NiCu₆Zn₅ (space group No. 71) | r2SCAN meta-GGA | imaginary dielectric function ε2 (interband only) at 0.5 eV: 94 | imaginary dielectric function ε2 (interband only) at 0.75 eV: 41 | imaginary dielectric function ε2 (interband only) at 1 eV: 22 | imaginary dielectric function ε2 (interband only) at 1.25 eV: 14 | imaginary dielectric function ε2 (interband only) at 1.5 eV: 15 | imaginary dielectric function ε2 (interband only) at 2 eV: 8.9
Y₅Au₄In (space group No. 123) | r2SCAN meta-GGA | imaginary dielectric function ε2 (interband only) at 0.5 eV: 69 | imaginary dielectric function ε2 (interband only) at 0.75 eV: 46 | imaginary dielectric function ε2 (interband only) at 1 eV: 21 | imaginary dielectric function ε2 (interband only) at 1.25 eV: 17 | imaginary dielectric function ε2 (interband only) at 1.5 eV: 13 | imaginary dielectric function ε2 (interband only) at 2 eV: 11
MgIr₄ZnGa₂ (space group No. 123) | r2SCAN meta-GGA | imaginary dielectric function ε2 (interband only) at 0.5 eV: 44 | imaginary dielectric function ε2 (interband only) at 0.75 eV: 18 | imaginary dielectric function ε2 (interband only) at 1 eV: 8.7 | imaginary dielectric function ε2 (interband only) at 1.25 eV: 6.4 | imaginary dielectric function ε2 (interband only) at 1.5 eV: 6.4 | imaginary dielectric function ε2 (interband only) at 2 eV: 12
full-Heusler YPd₂Sb | r2SCAN meta-GGA | imaginary dielectric function ε2 (interband only) at 0.5 eV: 20 | imaginary dielectric function ε2 (interband only) at 0.75 eV: 16 | imaginary dielectric function ε2 (interband only) at 1 eV: 17 | imaginary dielectric function ε2 (interband only) at 1.25 eV: 22 | imaginary dielectric function ε2 (interband only) at 1.5 eV: 26 | imaginary dielectric function ε2 (interband only) at 2 eV: 24